Simulation summary

| crystal | symmetry | system | theory | remark | maximum zone-center phonon frequency (no LO-TO splitting) [1/cm] |
|---|---|---|---|---|---|
| MgHg4S5 | #160 | - | PBEsol | without LO-TO splitting | 346 |
| Mg3HfPd4 | #123 | - | PET-OMat-S (machine-learned potential) | without LO-TO splitting | 282 |
| TiNiGa | #189 | +1% (10-10) biaxial strain | r2SCAN | without LO-TO splitting | 271 |
| Ag2Tl | #8 | lattice fixed to that of Ag2Al | r2SCAN | without LO-TO splitting | 214 |
| Ag2HgGeSSe3 | Cm | +1% biaxial strain in the (001) plane, other dimensions held | PET-OMAD-S (machine-learned potential) | without LO-TO splitting | 327 |
| C4N6 | #64 | at 2 gigapascals | HSE06+D3(BJ) | without LO-TO splitting | 2416 |
| CdHg2ZnTe4 | #115 | +1% (110) biaxial strain | PBEsol | without LO-TO splitting | 172 |
| B2BrI5 | #6 | - | optB88-vdW | without LO-TO splitting | 718 |